DFT results

TiAuGa2 [P4/mmm] / DFT (r2SCAN) / volume 15.9 Å3/atom
TlNdTe4 [P4/nbm] / hybrid DFT (HSE06) (remark: 4f levels left out) / calculated min. direct gap 1.61 eV / bandgap calculated with spin–orbit coupling (SOC) 0.52 eV
Mn4Al11 [P-1], (10-2) slab / DFT (r2SCAN) / WF 4.19 eV
Ga2SiS [P-4m2] / r2SCAN+rVV10 / bulk modulus 71 GPa
CuGa3As2Te2 [P-4m2] / perturbation theory (r2SCAN) / high-frequency dielectric constant used as input to AMSET 12.6
PbGa4O8 [C2/m] / hybrid DFT (HSE06) / calculated energy band gap 3.05 eV
Sc2GeTe4 [R-3m] / r2SCANh / calculated min. direct gap 1.61 eV / bandgap calculated with spin–orbit coupling (SOC) 1.32 eV / ρ 5.32 g/cm^3 / ΔE vs. competing phases 85 meV atom⁻¹
GeSeS [I212121] / the Bethe-Salpeter equation for an X-ray absorption spectrum (on r2SCAN's bands) / BSE-calculated cross-section σ at the first peak of the sulfur K-edge NEXAFS spectrum 0.42 Mb
Zr8C5 [R-3m] / DFT (r2SCAN) / magnetic moment per atom 0.00 Bohr magnetons per atom
Sr2MnTiO6 [Fm-3m] / r2SCAN+U / volume 11.4 Å3/atom
Sr3Pd2Zn2P4 [P-3m1] / DFT (r2SCAN) / magnetic moment per atom 0.00 Bohr magnetons per atom
CsBa2Cr2F11 [I4/mmm] / r2SCAN+U / ΔEf -3.56 eV per atom
double perovskite Ba2NiMoO6, temperature: 300 / Boltzmann equation in the hybrid HSE06 / average phonon linewidth as a percentage of frequency at 300 K from a BTE calculation at the HSE06 level 1.60 % / relative coherence contribution to the lattice thermal conductivity at 300 K (BTE, HSE06) 5.00 %
TaRu3 [Pm-3m], (211) slab / DFT (r2SCAN) / surface energy 2.91 J m⁻²
MnPd4 [Cmmm] / DFT (r2SCAN) / magnetic moment per atom 1.06 Bohr magnetons per atom
mullite-type Bi2Al4O9, (010) slab / DFT (r2SCAN) / ionisation energy 5.88 eV
Ag2CdSiTe4 [I-42m], (001) surface / DFT (r2SCAN) (remark: may be polar) / surface energy 0.72 J m⁻²
CdTe, temperature: 300 / Boltzmann equation in the hybrid HSE06 / average lattice thermal conductivity at 300 K from the Boltzmann transport equation (HSE06) 6.80 W/mK / smallest principal value of the HSE06 BTE lattice thermal conductivity tensor at 300 K 6.80 W/mK / κL,max/κL,min at 300 K (HSE06, BTE) 1.00 / average phonon linewidth as a percentage of frequency at 300 K from a BTE calculation at the HSE06 level 2.20 %; vs measured: thermal conductivity = 0.06 W/(cm K) (zincblende)
Mg2CoZn3 [R-3m] / r2SCAN, from the optical spectrum / Drude plasma frequency 3.70 eV
MgSiO3 [P-1] / DFT (r2SCAN) / ΔEf -2.97 eV per atom; vs measured: MgSiO3 (phase not stated): formation enthalpy = -369.89 kcal/mol (298.15 K)
Y2Ir2In [Immm] / r2SCAN, from the Fermi surface / directionally averaged Drude plasma energy 3.75 eV
Ag2GeTe3 [Cmc21] / HSE06+D3 / calculated min. direct gap 0.85 eV / ρ 6.25 g/cm^3 / ΔE vs. competing phases 51 meV atom⁻¹
Mg2SnSiN4 [I-42m] / Boltzmann equation in r2SCAN / lattice thermal conductivity anisotropy ratio κ_max/κ_min at 300 K (BTE, r2SCAN) 1.27 / smallest eigenvalue of the κL tensor at 300 K (r2SCAN-BTE) 41.86 W/mK / mean fractional phonon linewidth ⟨Γ/ω⟩ at T = 300 K from r²SCAN 0.3 % / κl,avg (300 K, phonon BTE, r2SCAN) 49.34 W/mK
CaSc4O6 [C2/m] / DFT (r2SCAN) / ΔEf -3.39 eV per atom